{"compound": "amorphous Al2O3 with a surface OH density of 7.2 nm⁻²", "system": "In atom (in C2H6In; bonded to 2 C, and to 2 O of the surface) of the adsorbed product of the step O-H* + InMe3 → O-InMe2* + CH4, coverage 0.90 × 10¹⁴ cm⁻²", "method": "PBEsol ΔSCF on r2SCAN+rVV10 geometries", "remark": "not checked against measurements; one small patch, and a learned potential made the glass; the surface is metastable, as it has a lower form; the product may have lower forms", "core-level shift (CLS) of In 3d5/2 relative to indium coordinated by 3 C in a free trimethylindium molecule [eV]": -0.38}
{"compound": "clean InP(110)", "system": "surface In atom (bonded to 3 P, and to O of the adsorbate; 0.5 Å below the adsorbate-free surface's top heavy atom) beside intact adsorbed H2O2, coverage 0.68 × 10¹⁴ cm⁻²", "method": "PBEsol ΔSCF on r2SCAN+rVV10 geometries", "remark": "its lab check passed, but had no case like this; at best metastable, as a reacted form is lower", "In 3d5/2 BE shift from the substrate signal [eV]": 0.13}